Simulation summary

compound & symmetry & system & method & calculated band gap [eV] \\
\hline
Ca$_{3}$BN$_{3}$ & P4/mmm & uniaxial strain ∥ [100]: +2.25% & HSE06@PBE & 1.5 \\
Mg$_{2}$Sb & I4/mmm & - & LDA (VWN) & 0.0 \\
Sc$_{2}$Ge$_{2}$Te$_{5}$ & P-3m1 & uniaxial strain ∥ [1-100]: +1% & PBEsol0 & 1.7 \\
NbZrCrN$_{3}$ & P3m1 & - & AM05 & 0.0 \\
BiCl3 & - & sheet, -2.4% biaxial strain in its plane & HSE06@PBE & 4.4 \\
Cr$_{2}$ZrCN$_{2}$ & I4mm & - & r2SCAN & 0.0 \\
KO$_{3}$Br & R3m & -3% biaxial (0001) strain at constant perpendicular cell length & HSE06@PBE & 5.0 \\
Ga$_{5}$AlP$_{6}$ & Cm & +2% isotropic strain within the (001) plane & PBE0@PBE & 2.7 \\